Simulation summary

Within vdW-DF, ordered W0.25Mo0.75N (P-6m2) is found to have a density of states N(E) averaged over approximately EF ± 0.4 eV of 0.409 states/eV per atom.

Within GGA-PBEsol, IrNiSi2 (Pmm2) is found to have a density of states N(E) averaged over approximately EF ± 0.4 eV of 0.275 states/eV per atom.

Within GGA-PBEsol, Mg substituting for Li in LiAl (R-3m) (under +2% of biaxial strain in the (111) plane, 25% Mg) is found to have a density of states N(E) averaged over approximately EF ± 0.4 eV of 0.323 states/eV per atom.

Within rVV10, a neutral S vacancy defect (VS) (site 3 of 5) in TaSn4S10 (P-3m1) (periodic cell with 45 atoms) is found to have a density of states N(E) averaged over approximately EF ± 0.4 eV of 0.274 states/eV per atom.

Ta at the vanadium position (Ta(V)) in Zr3VN4 (P4/mmm) (1/4 substitution) was studied in GGA-PBE, where its density of states N(E) averaged over approximately EF ± 0.4 eV equals 0.341 states/eV per atom, its spin polarization near the Fermi level equals -2.51 % and its maximum atom-resolved spin moment equals 1.886 Bohr magnetons.

Within GGA-PBEsol, Sn substituting for Al in YAl2 (Fd-3m) (1 in 16) is found to have a density of states N(E) averaged over approximately EF ± 0.4 eV of 0.481 states/eV per atom.

Within GGA-PBEsol, a neutral Si antisite on the Ti site (SiTi) in TiTaSi4 (Amm2) (periodic cell with 30 atoms) is found to have a density of states N(E) averaged over approximately EF ± 0.4 eV of 0.361 states/eV per atom.

V substituting for Ta (site 1 of 5) in Ta5NbC3 (Cm) (20% V) was studied in GGA-PBE, where its density of states N(E) averaged over approximately EF ± 0.4 eV equals 0.392 states/eV per atom.

A neutral Nb vacancy in HfZrNbN3 (I4mm) (30-atom cell) was studied in GGA-PBE (remark: doubtful), where its density of states N(E) averaged over approximately EF ± 0.4 eV equals 0.256 states/eV per atom.

Within r²SCAN, Ti2Rh (I4/mcm) is found to have a density of states N(E) averaged over approximately EF ± 0.4 eV of 1.368 states/eV per atom.

TaWMo2Se8 (Pmm2) was studied in PBE+D3(BJ) (remark: doubtful), where its density of states N(E) averaged over approximately EF ± 0.4 eV equals 0.256 states/eV per atom.

A neutral Sn vacancy in NbSnSe4 (P-3m1) (24-atom cell) was studied in r2SCAN+D3(BJ), where its density of states N(E) averaged over approximately EF ± 0.4 eV equals 0.669 states/eV per atom.

Bi at the Nb position (BiNb) in TaNb2N3 (P-6m2) (+1.5% biaxial strain in the (0001) plane, 1/8 doping) was studied in vdW-DF-cx, where its density of states N(E) averaged over approximately EF ± 0.4 eV equals 0.202 states/eV per atom.

Within LDA, Zr4CN3 (C2/m) is found to have a density of states N(E) averaged over approximately EF ± 0.4 eV of 0.287 states/eV per atom.

Within revPBE, HfTa2Nb2C5 (Cm) is found to have a density of states N(E) averaged over approximately EF ± 0.4 eV of 0.309 states/eV per atom.

Bi substituting for Si (site 5 of 5) in Si5C3Ge2 (Cm) (1 in 15) was studied in GGA-PBEsol, where its density of states N(E) averaged over approximately EF ± 0.4 eV equals 0.152 states/eV per atom.

Within LDA, ordered MgAl0.5In0.5 (P2/m) is found to have a density of states N(E) averaged over approximately EF ± 0.4 eV of 0.407 states/eV per atom.

Within GGA-PBE, a neutral Ba vacancy defect (VBa) in BaFe2Se3 (Cmcm) (periodic cell with 24 atoms) is found to have a density of states N(E) averaged over approximately EF ± 0.4 eV of 0.683 states/eV per atom.

Within r2SCAN+SOC, a neutral Si vacancy defect (VSi) in ThSiS (I4/mmm) (periodic cell with 30 atoms) is found to have a density of states N(E) averaged over approximately EF ± 0.4 eV of 0.240 states/eV per atom.

1T-TaS2 was studied in vdW-DF2, where its density of states N(E) averaged over approximately EF ± 0.4 eV equals 0.557 states/eV per atom.

Within RPBE, Ti at the W position (TiW) in W2C (P-31m) (doped with 16.7% titanium) is found to have a density of states N(E) averaged over approximately EF ± 0.4 eV of 0.442 states/eV per atom.

A neutral W vacancy in TaNbW2S8 (Imm2) (24-atom cell) was studied in r²SCAN, where its density of states N(E) averaged over approximately EF ± 0.4 eV equals 0.466 states/eV per atom.

Within GGA-PBE, TiW (Pm-3m) is found to have a density of states N(E) averaged over approximately EF ± 0.4 eV of 1.430 states/eV per atom.

Within GGA-PBEsol, WMoCSi (P3m1) is found to have a density of states N(E) averaged over approximately EF ± 0.4 eV of 0.427 states/eV per atom.

Within GGA-PBE, 6R-CaSi2 (R-3m) is found to have a density of states N(E) averaged over approximately EF ± 0.4 eV of 0.180 states/eV per atom.

Within GGA-PBEsol, PdNi (R-3m) is found to have a density of states N(E) averaged over approximately EF ± 0.4 eV of 1.485 states/eV per atom, a spin polarization near the Fermi level of -58.42 % and a maximum atom-resolved spin moment of 0.772 Bohr magnetons.

Within GGA-PBEsol, a neutral Ni vacancy defect (VNi) (site 1 of 3) in Ti4IrNi3Si4 (Pm) (periodic cell with 24 atoms) is found to have a density of states N(E) averaged over approximately EF ± 0.4 eV of 0.682 states/eV per atom.

Within r²SCAN, a neutral S antisite on the Mo site (SMo) in NbMoS4 (P-3m1) (periodic cell with 36 atoms) (remark: doubtful) is found to have a density of states N(E) averaged over approximately EF ± 0.4 eV of 0.440 states/eV per atom.

Within r²SCAN, N substituting for O (site 1 of 2) in BaEuTi2O6 (P4/mmm) (16.7% N) is found to have a density of states N(E) averaged over approximately EF ± 0.4 eV of 0.251 states/eV per atom, a spin polarization near the Fermi level of 83.34 %, a total spin moment ms of the cell of 6 Bohr magnetons and a maximum atom-resolved spin moment of 6.052 Bohr magnetons.

C substituting for N (site 4 of 5) in Hf2ZrTi2N5 (Imm2) (20% C) was studied in MS2, where its density of states N(E) averaged over approximately EF ± 0.4 eV equals 0.338 states/eV per atom.

Pd at the Co position (PdCo) in CoCuSi2 (Pmc2_1) (1/8 substitution) was studied in vdW-DF2, where its density of states N(E) averaged over approximately EF ± 0.4 eV equals 0.312 states/eV per atom.

Within GGA-PBEsol, δ-TiH2 (remark: doubtful: the average over energy may be far from the value at the Fermi level itself, and can even change the other way) is found to have a density of states N(E) averaged over approximately EF ± 0.4 eV of 0.471 states/eV per atom.